Computed values

Rb2NaHoF6 in I4/m, Ba on Rb's site | r2SCAN with HSE06 band edges (remark: further charges may be stable; 4f levels left out) | (0/+1) level relative to the valence band maximum 7.89 eV | (0/+1) level's depth below the conduction band minimum 1.00 eV
HoLi3Sb2(01-11) surface in P-3m1, top layer half a layer of Li, then Li and Sb | r2SCAN | surface energy σ 0.55 J/m2
Sr2LuIrO6 in P21/c, (001) surface, ending in O over 2 Sr | r2SCAN | vacuum work function 2.81 eV
SrZr4As6O24 in R-3, fluorine replacing oxygen, frac. coords [0.08, 0.22, 0.7], Wyckoff symbol 18f | r2SCAN with HSE06 band edges | (−1/+1) level relative to the valence band maximum 3.02 eV | (−1/+1) level's depth below the conduction band minimum 3.38 eV
Zn2CuY2(20-1) surface in C2/m, top layer Y2Zn, then Zn | r2SCAN | direction-averaged surface stress (tensile positive) 1.1 N/m
Ga7BN8 in Cm, nitrogen interstitial | HSE06 (remark: further charges may be stable) | (+2/+3) level relative to the valence band maximum 0.25 eV | (+2/+3) level's depth below the conduction band minimum 3.18 eV | (+1/+2) level relative to the valence band maximum 1.07 eV | (+1/+2) level's depth below the conduction band minimum 2.36 eV | (0/+1) level relative to the valence band maximum 1.17 eV | (0/+1) level's depth below the conduction band minimum 2.26 eV
SrCa2Zn4 in Immm, (011) surface, ending in Zn over Ca | r2SCAN | vacuum work function 3.34 eV
Hf2ON2 in P1, O vacancy, site 1a at 0.56 0.03 0.78, in the growth that favours it most | r2SCAN with HSE06 band edges (remark: further charges may be stable) | formation energy with the Fermi level at midgap 1.55 eV
AgCuZnSiTe4 in I-4, (101) surface, ending in half a plane of Zn over Te, from the bulk band edges | HSE06 | ionisation energy 5.34 eV
LiZnN in F-43m, (311) surface, ending in half a plane of Li over N, from the bulk band edges | r2SCAN | ionisation energy 3.20 eV
wurtzite zinc monoxide in P63mc, defect pair of sodium replacing zinc and magnesium replacing zinc | PBE0 (remark: a level of Mg_Zn–Na_Zn(0) may be missing) | (−1/0) level relative to the valence band maximum 0.45 eV
Au2MgScSi2(10-11) surface in P-6m2, top layer Au, then Si | r2SCAN | vacuum work function 4.04 eV